| Formula | Case | Method | Remark | Electronic reaction energy [eV] | Reaction free energy with each gas at 1 bar (200 °C) [eV] | Reaction free energy with each gas at 1 bar (300 °C) [eV] | Reaction free energy with each gas at 1 bar (400 °C) [eV] |
|---|---|---|---|---|---|---|---|
| overall reaction W(CH$_{3}$)$_{6}$(g) + 12 O$_{3}$(g) → W(s) + 6 CO$_{2}$(g) + 9 H$_{2}$(g) + 12 O$_{2}$(g) | - | optB88-vdW//rev-vdW-DF2 | this method missed its lab check, putting depositions too far uphill | -40.76 | -50.47 | -52.24 | -53.99 |
| MoCl$_{5}$(g) + (9/2) SiH$_{3}$N(CH$_{3}$)$_{2}$(g) ⟶ MoSi$_{2}$(s) + (9/2) CH$_{3}$NCH$_{2}$(g) + (5/2) SiCl$_{2}$(g) + 9 H$_{2}$(g) | - | RPBE//rev-vdW-DF2 | this method missed its lab check, putting depositions too far uphill | 4.23 | -3.28 | -4.60 | -5.93 |
| reaction Ni(CH$_{2}$CHCH$_{2}$)$_{2}$(g) + 14/15 Si$_{3}$H$_{8}$(g) → NiSi$_{2}$(s) + 4/5 SiH$_{3}$CH$_{2}$CHCH$_{2}$(g) + 9/5 C$_{2}$H$_{4}$(g) + 29/15 H$_{2}$(g) | - | rev-vdW-DF2 | this method missed its lab check, putting depositions too far uphill | -2.23 | -3.70 | -4.00 | -4.30 |
| the reaction Zr(N(CH3)2)3Cp(g) + 3 SiH2I2(g) → ZrSi2(s) + CpH(g) + SiI4(g) + 3 CH3NCH2(g) + 3 H2(g) + 2 HI(g) | - | RPBE//rev-vdW-DF2 | this method missed its lab check, putting depositions too far uphill | 4.50 | 0.24 | -0.52 | -1.28 |
| reaction Zr(CH3O)(MeCp)2(CH3)(g) + 2 [AlCl3]2(g) + 5/2 H2(g) → ZrAl3(s) + Al(CH3)Cl2(g) + 2 cyclo[C(CH2)CHCHCHCH](g) + CO(g) + 10 HCl(g) | - | optB88-vdW//rev-vdW-DF2 | this method missed its lab check, putting depositions too far uphill | 19.21 | 12.49 | 11.25 | 10.01 |
| reaction Ti(CH3)2Cp2(g) + 2 SiH3N(CH3)2(g) → TiSi2(s) + 2 CpH(g) + 2 CH3NCH2(g) + 1/2 C2H4(g) + 3 H2(g) + CH4(g) | - | RPBE//rev-vdW-DF2 | this method missed its lab check, putting depositions too far uphill | 1.70 | -2.18 | -2.90 | -3.61 |
| reaction 5 Ti(CH3)2Cp2(g) + 9 SiH2I2(g) → Ti5Si3(s) + 10 CpH(g) + 6 SiHI3(g) + 5 C2H4(g) + 6 H2(g) | - | rev-vdW-DF2 | this method missed its lab check, putting depositions too far uphill | 7.60 | -1.68 | -3.46 | -5.22 |
| reaction Sc(acac)3(g) + SiH2Cl2(g) → ScSi(s) + 9/4 CH3C(O)CHCCH2(g) + 15/4 CO(g) + 15/4 H2(g) + 2 HCl(g) | acac: acetylacetonate | RPBE//rev-vdW-DF2 | this method missed its lab check, putting depositions too far uphill | 14.42 | 6.14 | 4.68 | 3.23 |
| overall NiAl(s) deposition reaction from Ni(CH$_{2}$CHCH$_{2}$)$_{2}$(g), AlI$_{3}$(g) and 5/2 H$_{2}$(g), releasing 2 CH$_{3}$CHCH$_{2}$(g) and 3 HI(g) | - | optB88-vdW//rev-vdW-DF2 | this method missed its lab check, putting depositions too far uphill | -0.02 | -0.49 | -0.61 | -0.73 |
| reaction Ru(PhEt)(chd)(g) + 35/6 O3(g) → Ru(s) + C6H6(g) + 8 CO2(g) + 9/2 H2(g) + 3/2 H2O(g) | PhEt: ethylbenzene, chd: 1,3-cyclohexadiene | rev-vdW-DF2 | this method missed its lab check, putting depositions too far uphill | -42.72 | -48.46 | -49.52 | -50.59 |
| deposition of solid Pt from one PtF$_{6}$(g) and 3 H$_{2}$O(g), releasing 3/2 O$_{2}$(g) and 6 HF(g) | - | optB88-vdW//rev-vdW-DF2 | this method missed its lab check, putting depositions too far uphill | -1.11 | -3.54 | -4.01 | -4.48 |
| reaction Rh(C2H4)2(acac)(g) + 7/2 N2H4(g) → Rh(s) + 7 HCN(g) + 2 CO(g) + 11 H2(g) | acac: acetylacetonate | RPBE//rev-vdW-DF2 | this method missed its lab check, putting depositions too far uphill | 9.52 | -3.62 | -5.75 | -7.91 |
| reaction 3 MoO2Br2(g) + 8 NH3(g) → MoN(s) + 2 MoOBr3(g) + 8 H2(g) + 7/2 N2(g) + 4 H2O(g) | - | rev-vdW-DF2 | this method missed its lab check, putting depositions too far uphill | 6.12 | 0.58 | -0.22 | -1.04 |
| the reaction Hf(CH3)2Cp2(g) + 1/2 Si2Cl6(g) + 11/2 H2(g) → HfSi(s) + 6 C2H4(g) + 3 HCl(g) | - | r²SCAN+rVV10//rev-vdW-DF2 | this method missed its lab check, putting depositions too far uphill | 4.01 | 2.37 | 1.93 | 1.51 |
| the reaction 1/2 [CoCl2]2(g) + 1/3 B2H6(g) → Co(s) + 2/3 BCl3(g) + H2(g) | - | rev-vdW-DF2 | this method missed its lab check, putting depositions too far uphill | -1.65 | -2.05 | -2.10 | -2.16 |
| the reaction Cu(P(CH3)3)(acac)(g) + 3/2 [Al(N(CH3)2)3]2(g) → CuAl2(s) + Al(N(CH3)2)2(acac)(g) + P(CH3)3(g) + 7/2 HN(CH3)2(g) + 7/2 CH3NCH2(g) | acac: acetylacetonate | optB88-vdW//rev-vdW-DF2 | this method missed its lab check, putting depositions too far uphill | 6.75 | 1.04 | -0.05 | -1.13 |
| the reaction ZrCl4(g) + 6 Al(CH3)3(g) → ZrAl2(s) + 4 Al(CH3)2Cl(g) + 10 CH3(g) | - | r²SCAN+rVV10//rev-vdW-DF2 | this method missed its lab check, putting depositions too far uphill | 15.24 | 9.98 | 9.05 | 8.13 |
| the reaction MoCp2Cl2(g) + 5/4 H2O(g) → Mo(s) + 7/4 CpH(g) + 5/4 CO(g) + 2 HCl(g) | - | r²SCAN+rVV10//rev-vdW-DF2 | this method missed its lab check, putting depositions too far uphill | 3.51 | 1.04 | 0.60 | 0.16 |
| reaction NiCp(NO)(g) + 11/2 O2(g) → Ni(s) + 5 CO2(g) + 3/2 H2(g) + NO(g) + H2O(g) | - | rev-vdW-DF2 | this method missed its lab check, putting depositions too far uphill | -21.74 | -22.97 | -23.20 | -23.44 |
| reaction 2 Ni(EtCp)2(g) + 3/2 [AlCl3]2(g) + 5/2 H2(g) → Ni2Al3(s) + 4 cyclo[C(CHCH3)CHCHCHCH](g) + 9 HCl(g) | - | optB88-vdW//rev-vdW-DF2 | this method missed its lab check, putting depositions too far uphill | 11.31 | 5.81 | 4.79 | 3.77 |
| reaction TaBr5(g) + 4/3 (CH3)2NNH2(g) → TaN(s) + CH3NCH2(g) + 2/3 HCN(g) + 5 HBr(g) | - | r²SCAN+rVV10//rev-vdW-DF2 | this method missed its lab check, putting depositions too far uphill | 3.17 | -0.39 | -0.99 | -1.58 |
| the reaction 4 TiCpCl3(g) + 30 H2(g) → Ti(s) + 3 TiCl4(g) + 20 CH4(g) | - | rev-vdW-DF2 | this method missed its lab check, putting depositions too far uphill | -18.97 | -9.32 | -8.24 | -7.05 |
| reaction 3 HfN(s) + NH3(g) → Hf3N4(s) + 3/2 H2(g) | - | r²SCAN+rVV10//rev-vdW-DF2 | not checked against measurements | -0.35 | -0.73 | -0.75 | -0.77 |
| the reaction Al(CH3)3(g) + 1/3 [CuCl]3(g) → Cu(s) + Al(CH3)2Cl(g) + CH3(g) | - | rev-vdW-DF2 | this method missed its lab check, putting depositions too far uphill | 0.36 | -0.12 | -0.21 | -0.30 |